Crystal	Space group	System	Method	Result
Co2Ag3Al3	P4/mmm	-	PBEsol+SOC	net magnetic moment μ 0.11 μB per atom
TlSe-type InGaSe2	I4/mcm	+1.6% uniaxial strain along [110]	r²SCAN	elastic strain energy 0.700 meV/atom; uniaxial stress σ (positive in tension) 0.534 GPa
Ag2CaSe4	I41/a	at 1 GPa	PBEsol	electronic DOS in a window of about ±0.4 eV centered on the Fermi energy 0.310 states/eV per atom
BaLiSeF	P4/nmm	-	PBEsol	volume 20.8 Å³/atom
TiNb5Al2	P-4m2	-	r²SCAN	volume 17.3 Å³/atom
InGeTe3	R-3	-3% biaxial strain in the (0001) plane	r²SCAN	calculated smallest direct gap 0.631 eV
Cd6MgZnS6Se2	Fmm2	+3.6% biaxial strain in the (010) plane	WC	calculated E_gap 0.75 eV
ordered Ta0.5Nb0.5Co	P21/m	-	MACE-MPA-0 (machine-learned potential)	lowest zone-centre optic mode frequency (negative when imaginary) 47.12 cm-1